DFT results

GFN1-xTB (tight binding) gives zinc-blende InP (F-43m, cubic) ([111] axis strained uniaxially by +1%) an energy relative to the unstrained cell of 0.710 meV/atom and a uniaxial stress, positive in tension of 0.869 GPa. MACE-MPA-0 (machine-learned potential) predicts that HfO4W (Cmmm, orthorhombic) (-2.4% biaxial strain parallel to (001)) (remark: doubtful: it relaxed to a cell whose proportions differ from the given one's by over 8%) has a volume of 12 Å³ per atom. hybrid DFT (HSE06) predicts that ordered Cd0.5Hg0.5S0.5Se0.5 (P3m1, trigonal) ([0001] axis strained uniaxially by +1.6%) has a calculated smallest direct gap of 0.480 eV. PBE+U gives AlGaMn4O7 (P63/mmc, hexagonal) a volume of 12 Å³ per atom. DFT (PBEsol) predicts that Co2Pt2SiTi3 (Pm, monoclinic) has a density of 10.24 g/cm³, a mean distance to the nearest neighbour of 2.389 Å, a lattice constant a of 4.934 Å, a lattice constant b of 4.195 Å, a lattice constant c of 5.371 Å and a β of the conventional cell of 97.57 °. DFT (PBEsol) predicts that Ru3W2 (I4/mmm, tetragonal) has a density of 15.49 g/cm³, a mean distance to the nearest neighbour of 2.676 Å, a lattice constant a of 2.706 Å, a lattice constant c of 19.64 Å and a mean distance from the Ru site to its 8 nearest neighbours of 2.673 Å. SevenNet-l3i5 (machine-learned potential) gives ordered Hg0.5Zn0.5Se (P3m1, trigonal) (uniaxially strained by +2% along [0001], zero transverse strain) an energy relative to the unstrained cell of 2.951 meV/atom and a uniaxial stress, positive in tension of 1.712 GPa. SCAN predicts that IrSbTe (Pca21, orthorhombic) has a calculated smallest direct gap of 0.906 eV. revTPSS predicts that LiTe2Ti (P-3m1, trigonal) has a density of states within about 0.2 eV of the Fermi level of 0.425 states/eV per atom, a mean Fermi velocity of 2.581 10⁵ m/s, a spin polarisation near the Fermi level of 39.11 % and a largest spin moment on one atom of 0.747 μB. PBE+D3(BJ) predicts that BaZrTe6 (Amm2) has a volume of 30 Å³ per atom. PBE+D3(BJ) gives Te2Zr (P-3m1, trigonal) (P = 2 GPa) a density of states within about 0.2 eV of the Fermi level of 0.349 states/eV per atom, a mean Fermi velocity of 5.728 10⁵ m/s, a Drude plasma energy (mean over directions) of 3.538 eV, a Drude plasma energy (in the basal plane) of 3.987 eV, a Drude plasma energy (along c) of 2.398 eV and a resistivity times mean free path, ρλ (mean over directions) of 24.24 10⁻¹⁶ Ω m². DFT (r2SCAN) gives Al4NSb3 (P-43m, cubic) a density of states within about 0.2 eV of the Fermi level of 0.271 states/eV per atom. PET-OMAD-S (machine-learned potential) predicts that ordered W0.5Mo0.5S3 (P4/mmm, tetragonal) has an elastic constant C44 of 15.82 GPa, a Poisson's ratio (Hill average) of 0.342, a longitudinal speed of sound in a polycrystal of 6.002 km/s, a transverse speed of sound in a polycrystal of 2.939 km/s and an elastic Debye temperature of 336.4 K. TPSS gives Mg2GeSiO6 (Cc) a hole mass (harmonic mean over directions) of 3.777 m_e. DFT (PBE) gives TiTa3C4 (Pmmm) (on the lattice of ZrTa3C4) (remark: doubtful: the k-mesh, or the interpolation on it, may be too coarse) a density of states at the Fermi level of 0.382 states/eV per atom. PBE+D3 gives Ba2Ga2HgO6 (R-3m, rhombohedral) a volume of 18 Å³ per atom.